We ran HSE06 on MoSrBa2O6 in I4/m, No. 87 and found that its magnetic moment per atom is 0.00 Bohr magnetons per atom.
We ran PBE on Cs2EuSiTe4 in I-42m and found that its magnetic moment per atom is 0.88 Bohr magnetons per atom.
We ran PBE on soda ash (Na2CO3) in P63/mcm, No. 193 and found that its magnetic moment per atom is 0.00 Bohr magnetons per atom.
We ran r²SCAN+U+rVV10 on CoSr2O2Br2 in I4/mmm, No. 139 and found that its magnetic moment per atom is 0.00 Bohr magnetons per atom.
When Na2B2Te3O13 in P1, No. 1 is calculated with r2SCAN, the magnetic moment per atom is 0.00 Bohr magnetons per atom.
When Cs2NbVBr6 in P-3m1 is calculated with r²SCAN+U+rVV10, the magnetic moment per atom is 0.60 Bohr magnetons per atom.
When SrCa3N in R3m is calculated with r2SCAN, the magnetic moment per atom is 0.00 Bohr magnetons per atom.
We ran r²SCAN+U on AlCoO3 in P21/c, No. 14 and found that its magnetic moment per atom is 0.00 Bohr magnetons per atom.
When Bi2S2BrCl in Pmm2, No. 25 is calculated with vdW-DF3-opt2, the magnetic moment per atom is 0.00 Bohr magnetons per atom.
When OsTiP in Ima2, No. 46 is calculated with PBE, the magnetic moment per atom is 0.00 Bohr magnetons per atom.
We ran r²SCAN+U on CuFe2TiO6 in P1 and found that its magnetic moment per atom is 0.90 Bohr magnetons per atom.
When ReCrCa2O6 in R-3, No. 148 is calculated with r²SCAN+rVV10, the magnetic moment per atom is 0.10 Bohr magnetons per atom.